Computed values

Q: What does HSE06 on r2SCAN geometries give for an In atom (bonded to 6 O; 3.89 Å from the defect) at an O vacancy holding one H (charge +1; as H on metal; the missing O was bonded to 2 In and 2 Ga; nearest metals Ga at 2.0 Å, In at 2.0 Å, In at 2.2 Å, Ga at 2.5 Å and Ga at 3.7 Å) in amorphous oxide of In and Ga in the atomic ratio 2:1 (remark: such values missed their lab check, which had only other elements; a learned potential made the glass)?
A: The C_Q(¹¹⁵In) is -160 MHz.

Task: estimate the HSE06 on r2SCAN geometries result for an In atom (bonded to 5 O; 3.50 Å from the defect) at interstitial H (charge +1; as a hydroxyl; nearest metals Zn at 2.3 Å, In at 2.4 Å, In at 2.6 Å, In at 2.7 Å and In at 3.5 Å) in amorphous In-Ga-Zn-O (In:Ga:Zn = 3:2:1) (remark: such values missed their lab check, which had only other elements; a learned potential made the glass).
Answer: C_Q(¹¹⁵In) -216 MHz

Task: estimate the r²SCAN result for an In atom (bonded to 5 O at 2.03 to 2.27 Å) in amorphous In-Ga-Zn-O (In:Ga:Zn = 10:1:1) (pristine structure from quench run 7) (remark: such values missed their lab check, which had only other elements; a learned potential made the glass).
Answer: C_Q(¹¹⁵In) 123 MHz and quadrupole asymmetry parameter η 0.56

Q: What does r²SCAN give for an In atom (bonded to 6 O; 4.00 Å from the defect) at an O vacancy holding one H (charge -1; as H on metal; the missing O was bonded to 1 In and 2 Ga; nearest metals Ga at 1.8 Å, In at 2.1 Å, Ga at 2.4 Å, In at 3.0 Å and Ga at 3.6 Å) in amorphous oxide of In and Ga in the atomic ratio 1:2 (remark: such values missed their lab check, which had only other elements; a learned potential made the glass; it may ionize in a larger cell; metals trap two of the electrons, and in HSE06 such forms are almost never as stable as charge +1)?
A: The C_Q(¹¹⁵In) is -201 MHz and the quadrupole asymmetry parameter η is 0.46.

Task: estimate the HSE06 on r2SCAN geometries result for an In atom (bonded to 6 O; 3.95 Å from the defect) at an O vacancy holding one H (charge +1; as H on metal; the missing O was bonded to 3 In; nearest metals In at 2.0 Å, In at 2.3 Å, In at 2.4 Å, In at 3.1 Å and In at 3.2 Å) in amorphous oxide of In and Zn in the atomic ratio 2:1 (remark: such values missed their lab check, which had only other elements; a learned potential made the glass; the structure isn't a minimum in HSE06).
Answer: C_Q(¹¹⁵In) -164 MHz

Q: What does r²SCAN give for an In atom (bonded to 5 O; 3.45 Å from the defect) at an O vacancy (charge +2; the missing O was bonded to 1 In and 3 Zn; nearest metals Zn at 2.2 Å, In at 2.3 Å, Zn at 2.3 Å, Zn at 2.5 Å and Zn at 3.3 Å) in amorphous oxide of In and Zn in the atomic ratio 1:5 (remark: such values missed their lab check, which had only other elements; a learned potential made the glass)?
A: The C_Q(¹¹⁵In) is 184 MHz and the quadrupole asymmetry parameter η is 0.38.

Task: estimate the LAK on r2SCAN geometries result for an In atom (bonded to 5 O; 3.64 Å from the defect) at interstitial H (charge +1; as a hydroxyl; nearest metals Zn at 2.3 Å, Zn at 2.4 Å, Zn at 2.5 Å, Ga at 2.6 Å and In at 2.9 Å) in a-InGaZnO4 model prepared by cooling at 3 K/ps (remark: such values missed their lab check, which had only other elements; a learned potential made the glass; includes a lasting rearrangement of the glass).
Answer: C_Q(¹¹⁵In) -251 MHz

Q: What does r²SCAN give for an In atom (bonded to 6 O at 2.07 to 2.38 Å) in amorphous oxide of In and Ga in the atomic ratio 1:1 (pristine structure from quench run 7) (remark: such values missed their lab check, which had only other elements; a learned potential made the glass)?
A: The C_Q(¹¹⁵In) is -158 MHz and the quadrupole asymmetry parameter η is 0.27.

Task: estimate the r²SCAN result for an In atom (bonded to 4 O; to 5 O without the defect; 2.49 Å from the defect) at an O vacancy (charge 0; the missing O was bonded to 3 In; nearest metals In at 1.9 Å, In at 2.0 Å, In at 2.3 Å, In at 2.5 Å and In at 3.4 Å) in In2O3 with an amorphous structure (remark: such values missed their lab check, which had only other elements; a learned potential made the glass; it may ionize in a larger cell; includes a lasting rearrangement of the glass).
Answer: C_Q(¹¹⁵In) -137 MHz and quadrupole asymmetry parameter η 0.53

Q: What does r²SCAN give for an In atom (bonded to 6 O; 3.89 Å from the defect) at an O vacancy (charge 0; the missing O was bonded to 2 In, 1 Ga and 1 Zn; nearest metals Zn at 1.7 Å, Ga at 1.7 Å, In at 2.4 Å, In at 2.4 Å and Ga at 3.3 Å) in amorphous In-Ga-Zn-O (In:Ga:Zn = 4:1:1) (remark: such values missed their lab check, which had only other elements; a learned potential made the glass)?
A: The C_Q(¹¹⁵In) is -176 MHz and the quadrupole asymmetry parameter η is 0.85.

Q: What does HSE06 on r2SCAN geometries give for an In atom (bonded to 5 O at 2.04 to 2.51 Å) in amorphous In-Ga-Zn-O (In:Ga:Zn = 1:4:1) (pristine structure from quench run 3) (remark: such values missed their lab check, which had only other elements; a learned potential made the glass)?
A: The C_Q(¹¹⁵In) is -312 MHz.

Task: estimate the HSE06 on r2SCAN geometries result for an In atom (bonded to 6 O at 2.14 to 2.26 Å) in amorphous In-Ga-Zn-O (In:Ga:Zn = 3:1:1) (pristine structure from quench run 6) (remark: such values missed their lab check, which had only other elements; a learned potential made the glass; the sign means little, as η is near 1).
Answer: C_Q(¹¹⁵In) -193 MHz